Calculated properties

HfVO4 in C2/m
functional: r2SCAN+U
remark: without LO-TO splitting
highest zone-center phonon: 900 cm-1

CdAlAsSe in #160
functional: r2SCAN
remark: without LO-TO splitting
highest zone-center phonon: 346 cm-1

Ca3Mo2O9 in #15
functional: HSE06
remark: without LO-TO splitting
highest zone-center phonon: 896 cm-1

chalcopyrite silver gallium telluride
functional: HSE06+D3
remark: without LO-TO splitting
highest zone-center phonon: 219 cm-1